amorphous In-Ga mixed oxide with a molar In-to-Ga ratio of 1:2, O atom (bonded to 1 In and 3 Ga; to 3 Ga without the defect; 3.11 Å from the defect) at interstitial H (charge -1; as a hydroxyl; nearest metals Ga at 2.5 Å, Ga at 2.5 Å, Ga at 2.5 Å, Ga at 2.6 Å and In at 2.8 Å) by HSE06 on r2SCAN geometries (remark: such values missed their lab check; a learned potential made the glass; metals trap two of the electrons, and in HSE06 such forms are almost never as stable as charge +1; includes a lasting rearrangement of the glass) => quadrupole coupling C_Q of ¹⁷O -2.57 MHz
amorphous In-Zn mixed oxide with a molar In-to-Zn ratio of 1:3, O atom (neighbours Zn at 1.94 Å (which has 4 O), Zn at 1.99 Å (4 O), Zn at 2.06 Å (4 O), Zn at 2.07 Å (4 O); 3.94 Å from the defect) at an O vacancy (charge 0; the missing O was bonded to 4 Zn; nearest metals Zn at 1.2 Å, Zn at 1.5 Å, Zn at 2.6 Å, Zn at 3.0 Å and Zn at 3.0 Å) by LAK on r2SCAN geometries (remark: such values missed their lab check; a learned potential made the glass; it may ionize in a larger cell; includes a lasting rearrangement of the glass) => quadrupole coupling C_Q of ¹⁷O 2.72 MHz, field-gradient asymmetry η 0.72